{"compound": "amorphous In-Zn mixed oxide with a molar In-to-Zn ratio of 5:1", "system": "In atom (bonded to 6 O; 3.54 Å from the defect) at interstitial H (charge +1; as a hydroxyl; nearest metals In at 2.6 Å, In at 2.7 Å, In at 2.9 Å, In at 3.0 Å and In at 3.2 Å)", "method": "HSE06 on r2SCAN geometries", "remark": "such values missed their lab check, which had only other elements; a learned potential made the glass", "indium-115 quadrupolar coupling C_Q [MHz]": 240}
{"compound": "Mo", "space_group": "Im-3m", "method": "PBEsol on rescaled r2SCAN geometries", "remark": "not checked against measurements", "area-normalized bulk ballistic conductance G_bal/A along [111] at 300 K [×10¹⁵ S/m²]": 1.29}
{"compound": "Al3Os2", "space_group": "I4/mmm", "method": "RPBE", "remark": "not checked against measurements", "electron-phonon coupling constant λ": 0.243, "λtr (∥ a)": 0.255, "transport electron-phonon coupling constant λtr along c": 0.258, "logarithmic average phonon frequency ω_log [meV]": 18.4}
{"compound": "H adatom on Rh(111) already carrying 3.0 PF3 species/nm²", "system": "simulation cell of 1.01 nm² in the surface plane", "method": "RPBE//rev-vdW-DF2", "remark": "the same calculation in rev-vdW-DF2 missed its lab check on clean surfaces", "formation energy E_f with respect to gaseous H2 [eV]": -0.34, "change in adsorption energy relative to the clean surface (positive = weaker binding) [eV]": 0.03}
{"compound": "a 6-atom Au cluster on bare TiN(100)", "system": "unreacted with the surface", "method": "DFT-PBEsol", "remark": "the same calculation in r2SCAN+rVV10 missed its lab check; a larger cell may hold a lower, longer shape", "energy of the heaped or upright form less the flat-lying form [eV]": 0.72}
{"compound": "W(110) (clean surface)", "system": "ordered monolayer of the thiol C10H5F17S (R-SH → RS* + ½ H2, R = 1H,1H,2H,2H-perfluorodecyl)", "method": "BEEF-vdW on rev-vdW-DF2 geometries", "remark": "this kind of calculation missed its lab check", "grafting density giving the lowest per-molecule energy (of 2.36, 2.83 and 3.54) [molecules/nm²]": 2.36}
{"compound": "(11-20)-cut slab of B4 (wurtzite, P63mc) ZnO with 14 cationic layers and vacuum on both sides", "system": "bare surfaces", "method": "r2SCAN+rVV10", "remark": "not checked against measurements", "mean nearest-neighbor cation–anion distance in cation layer 7 from the surface (two-face average) [Å]": 1.968}
{"compound": "gas-phase EI fragmentation SnF2(NH2) + e⁻ → [SnF(NH2)]⁺ + F + 2e⁻", "method": "r2SCAN-D4//ωB97X-D3(BJ)", "remark": "not checked against measurements", "thermodynamic threshold energy at 0 K [eV]": 12.12}
{"compound": "gas-phase dissociative ionization e⁻ + AlCl3(PMe3) → AlCl2(PMe3)⁺ + Cl + 2 e⁻", "method": "r2SCAN-D4//ωB97X-D3(BJ)", "remark": "not checked against measurements", "thermodynamic threshold energy at 0 K [eV]": 10.91}
{"compound": "gaseous Ta(NtBu)(NMe2)⁻", "system": "doublet, anion of: (tert-butylimido)(dimethylamido)tantalum", "method": "ωB97X-D3(BJ)", "minimum Ta–N distance between central atom and ligand [Å]": 1.803, "longest center-to-ligand Ta–N distance [Å]": 2.058, "angle subtended at Ta by two N atoms [degrees]": 135}
{"compound": "polar orthorhombic (Pca21) ZrO2 with La on 6.25% of the cation sites and compensating vacancies on 1.56% of the O sites", "system": "(111) growth plane, +2% biaxial strain, disorder represented by a single quasi-random Zr30La2O63 supercell", "method": "DFT (LDA)", "remark": "not checked against measurements", "tr(ε^S)/3 (static, relative)": 29.6, "clamped out-of-plane dielectric constant of the film (static)": 29.1, "ε∞ (mean)": 5.44, "low-frequency dielectric constant along [100], the long axis, at constant strain": 23.6, "static dielectric constant along b at fixed strain": 30.3, "εc at fixed strain (static, polar axis)": 34.8}
{"compound": "rhombohedral BaO3Ti", "space_group": "R3m", "system": "Cr_Ba center", "method": "r2SCAN with HSE06 band edges", "remark": "a further charge may be stable; this method missed its lab check", "highest stable charge state [e]": 4, "minimum stable charge q_min [e]": 0.00}
{"compound": "GaInO4Zn", "space_group": "P2/m", "system": "nearest-neighbor V_O–V_Ga pair, Ga and Zn ordered in rows, charge -1, on the O site with 2 Ga at 1.88 to 2.15 Å and 2 Zn at 1.97 Å, atom: Zn with 4 O at 1.92 to 2.12 Å, 2.2 Å from the defect", "method": "HSE06 ΔSCF on r2SCAN geometries", "remark": "such values missed their lab check, which had only other elements", "Zn 2p core-level shift relative to the perfect crystal [eV]": 0.74}
{"compound": "alpha-quartz O2Si", "system": "nearest-neighbor Cu_i–C_O pair, charge 0, spin 1/2, about C1 symmetry, nucleus: Cu with 1 C at 1.82 Å and 1 O at 1.94 Å, part of the defect, 1.82 Å from the atom with the most spin", "method": "DFT-HSE06", "remark": "transition-metal guests' couplings missed their lab check; the orbital term is left out, and may be large", "⁶³Cu anisotropic hyperfine constant b (A∥ = a + 2b) [MHz]": -53.8}
{"compound": "gaseous IrCp⁻", "system": "quartet, anion of: (cyclopentadienyl)iridium", "method": "r2SCAN-D4//ωB97X-D3(BJ)", "change in electronic energy from quartet to doublet [eV]": 0.48}
{"compound": "Si(100)(2×1)-H, one H atop each dimer atom", "system": "etch step (*Si)2(*SiH)SiH + Br2(g) → (*Si)(*SiH)SiHBr + *SiBr (Br2 breaking the Si-Si back bond), lateral cell area of 1.18 nm²", "method": "HSE06-D3(BJ)//r2SCAN+rVV10", "remark": "not checked against measurements", "E_ads before reaction (negative = bound) [eV]": -0.43, "reaction energy from the separated reactants to the product [eV]": -1.27, "reaction energy relative to the separated reactants, at the most favorable site found [eV]": -1.42}
{"compound": "SiH3SiH2(ads) on Si-precovered Ir(111) with an Si areal density of 7.8 × 10^14 cm⁻²", "system": "simulation cell of 1.03 nm² in the surface plane", "method": "RPBE//rev-vdW-DF2", "remark": "the same calculation in rev-vdW-DF2 missed its lab check on clean surfaces", "formation energy (reference species: SiH4(g), H2(g)) [eV]": -0.32}
{"compound": "amorphous Al2O3 with a surface OH density of 7.2 nm⁻²", "system": "surface Al atom (bonded to 5 O, and to O of the adsorbate; 1.9 Å below the adsorbate-free surface's top heavy atom) beside intact adsorbed acetic acid, θ = 0.90 nm⁻²", "method": "r2SCAN ΔSCF on r2SCAN+rVV10 geometries", "remark": "one small patch, and a learned potential made the glass; the surface is metastable, as it has a lower form; its calibration, in a metal, may not carry over", "Al 2p3/2 XPS peak position on a binding-energy scale zeroed at the adsorbate-free surface's vacuum level and calibrated with one measured line [eV]": 79.90}
{"compound": "cleavage of the Ge–Sn bond by aqueous HF2⁻ in the GeH2(OH)-SnH3 cluster model of GeSn", "system": "1 M etchant, +3 explicit H2O, direct reaction, no adduct formed", "method": "PBE0-D3(BJ)/SMD//B3LYP-D4", "remark": "this method missed its lab check", "ΔG(separated reactants → reactant complex) at 25 °C [kJ mol⁻¹]": 24.1, "Gibbs energy of the first intermediate relative to the separated reactants (with the bond broken and a new group on the center, 25 °C) [kJ/mol]": 88.3, "ΔG_TS2 (Ge-F bond forming + H transfer, T = 25 °C, relative to the free reactants) [kJ mol⁻¹]": 91.6, "relative Gibbs energy ΔG of INT2 (bond cleaved, incoming group bound to the central atom, 25 °C, separated reactants as zero) [kJ mol⁻¹]": 92.2, "Gibbs free energy change at 25 °C from the isolated reactants to the third transition state (transfer of hydrogen) [kJ mol⁻¹]": 108.6, "Gibbs free energy of the product complex relative to the separated reactants at 25 °C [kJ mol⁻¹]": 32.4}
{"compound": "amorphous In-Ga-Zn oxide (In:Ga:Zn = 5:1:3)", "system": "O atom (bonded to 3 In and 1 Zn; 2.71 Å from the defect) at interstitial H (charge -1; as H on metal; nearest metals Zn at 1.6 Å, Zn at 1.7 Å, Zn at 2.9 Å, In at 2.9 Å and Ga at 3.0 Å)", "method": "DFT-r2SCAN", "remark": "not checked against measurements; a learned potential made the glass; usually not the lowest form at this charge; without the cell's charged background, about 0.2 eV higher per unit of positive charge; with the core hole its sign may differ", "initial-state O 1s binding energy relative to the average for oxygen in the defect-free film [eV]": 0.18, "defect-induced initial-state shift in the O 1s binding energy of the same atom [eV]": 0.07}
{"compound": "atomic C adsorbed on Si-terminated hexagonal MoSi2(10-11)", "method": "rev-vdW-DF2", "remark": "this method missed its lab check", "formation energy (reference species: CH4(g), H2(g)) [eV]": 1.57}
{"compound": "wurtzite-structure AlN with 8.33% of its cation sites occupied by Nd", "system": "zero pressure, one Al44Nd4N48 SQS, single-domain state", "method": "DFT (LDA)", "remark": "not checked against measurements", "33 component of the piezoelectric stress tensor e [C m⁻²]": 1.69, "31 component of the piezoelectric stress tensor e [C m⁻²]": -0.67, "15 component of the piezoelectric stress tensor e [C m⁻²]": -0.43, "e31,f piezoelectric coefficient of a substrate-clamped film [C m⁻²]": -1.28}
{"compound": "bilayer SnSe2 (antiparallel, midway between AbC AcB and AbC BaC)", "system": "1 GPa out-of-plane compression, bottom-to-top site notation, anions capitalized", "method": "DFT (LDA)", "remark": "not checked against measurements", "enthalpy relative to the AbC AcB stacking configuration [meV per unit cell]": 44.64, "interlayer separation measured between the facing planes of atoms [Å]": 2.739}
{"compound": "isolated neutral Si–Lu diatomic system", "system": "lowest electronic state found, head-on collision, vs. center-of-mass energy", "method": "scalar-relativistic ωB97M-V", "remark": "not checked against measurements", "distance of closest approach r0 at E = 1000 eV [Å]": 0.556, "distance of closest approach r0 at E = 3000 eV [Å]": 0.3874}